DFT results

Within r2SCAN meta-GGA, IrGe [Pnma] is found to have a net spin moment of 0.00 Bohr magnetons per atom.

Within r2SCAN meta-GGA, NpGeAs [P2_1/m, monoclinic] is found to have a net spin moment of 1.32 Bohr magnetons per atom.

CuAu-ordered CuAlS2 was studied in HSE06+D3, where its net spin moment equals 0.00 Bohr magnetons per atom.

Zn3S2F2 [C2] was studied in r²SCAN+rVV10, where its net spin moment equals 0.00 Bohr magnetons per atom.

Within r2SCAN meta-GGA, La2NS [R-3m] is found to have a net spin moment of 0.00 Bohr magnetons per atom.

TiSnO4 [I4_1md, tetragonal] was studied in r2SCAN meta-GGA, where its net spin moment equals 0.00 Bohr magnetons per atom.

BaNiSi2 [Cmcm] was studied in r2SCAN meta-GGA, where its net spin moment equals 0.00 Bohr magnetons per atom.

Within GGA-PBEsol, SrAl2GeO6 [P-1, triclinic] is found to have a net spin moment of 0.00 Bohr magnetons per atom.